Computed values

formula & space group & case & theory & remark & result \\
\hline
IrPt & Pmma & on the lattice of CoPt & DFT-LDA & - & DOS within ~0.2 eV of E$_{F}$ 1.273 states/eV per atom \\
tetragonal ScRh$_{2}$Pt & P4/mmm & - & DFT-LDA & - & DOS within ~0.2 eV of E$_{F}$ 0.808 states/eV per atom; mean magnitude of the group velocity on the Fermi surface 4.587 10⁵ m/s \\
tetragonal Y$_{2}$ZnIn & P4/mmm & +2.4% uniaxial strain along [001] & WC & - & DOS within ~0.2 eV of E$_{F}$ 0.768 states/eV per atom; mean magnitude of the group velocity on the Fermi surface 3.179 10⁵ m/s \\
VZn3 & Pm-3m & - & WC & - & DOS within ~0.2 eV of E$_{F}$ 0.487 states/eV per atom; mean magnitude of the group velocity on the Fermi surface 3.686 10⁵ m/s \\
TiTaCu2 & P-6m2 & - & TM & doubtful: the cell isn't fully relaxed & DOS within ~0.2 eV of E$_{F}$ 1.024 states/eV per atom; mean magnitude of the group velocity on the Fermi surface 2.467 10⁵ m/s \\
Zr6Sn2O & Fm-3m & - & r²SCAN+rVV10 & - & DOS within ~0.2 eV of E$_{F}$ 1.021 states/eV per atom \\
tetragonal IrNiGe$_{4}$ & P4/mmm & - & HSE06 hybrid DFT & - & DOS within ~0.2 eV of E$_{F}$ 0.267 states/eV per atom \\
tetragonal CaRhSi$_{3}$ & I4mm & on the lattice of CaRhGe3 & BEEF-vdW & - & DOS within ~0.2 eV of E$_{F}$ 0.421 states/eV per atom \\
tetragonal VMnAl & I4mm & - & optB88-vdW & - & DOS within ~0.2 eV of E$_{F}$ 0.947 states/eV per atom; mean magnitude of the group velocity on the Fermi surface 2.249 10⁵ m/s \\
rhombohedral YScSe$_{2}$ & R3m & - & HSE06 hybrid DFT & - & DOS within ~0.2 eV of E$_{F}$ 0.197 states/eV per atom; mean magnitude of the group velocity on the Fermi surface 3.042 10⁵ m/s \\
monoclinic ZnInGe$_{3}$ & Cm & - & OFR2 & doubtful & DOS within ~0.2 eV of E$_{F}$ 0.269 states/eV per atom \\
tetragonal Sr$_{2}$LaNi & P4mm & - & r²SCAN+rVV10 & - & DOS within ~0.2 eV of E$_{F}$ 0.987 states/eV per atom; mean magnitude of the group velocity on the Fermi surface 2.593 10⁵ m/s \\
In4NP3 & R3m & - & BLYP & doubtful: the average over energy may be far from the value at the Fermi level itself, and can even change the other way & DOS within ~0.2 eV of E$_{F}$ 0.061 states/eV per atom \\
tetragonal BaCa$_{2}$Ag & P4/mmm & - & r2SCAN meta-GGA & - & DOS within ~0.2 eV of E$_{F}$ 1.008 states/eV per atom; mean magnitude of the group velocity on the Fermi surface 3.203 10⁵ m/s; ħω_p (directional average) 3.319 eV; ħω_p,ab 3.393 eV; free-carrier plasma energy in the c direction 3.165 eV; (ρλ)_avg over directions 20.33 10⁻¹⁶ Ω m² \\
cubic Sr$_{2}$ScAlO$_{6}$ & Fm$\bar{3}$m & on the lattice of Sr2TiAlO6 & DFT (PBEsol) & - & DOS within ~0.2 eV of E$_{F}$ 0.790 states/eV per atom \\
orthorhombic ZnGa$_{3}$Si$_{4}$ & Imm2 & - & HSEsol & - & DOS within ~0.2 eV of E$_{F}$ 0.289 states/eV per atom \\